According to GGA-PBEsol, a neutral P monovacancy in GaAlNP (R3m, #160) (28 atoms per supercell) (remark: doubtful) has a total spin magnetic moment of the cell of 0.926 Bohr magnetons.

According to r²SCAN, the (110) surface of HfZrNbN3 (I4mm) (8.9 Å film) has a work function of 2.34 eV.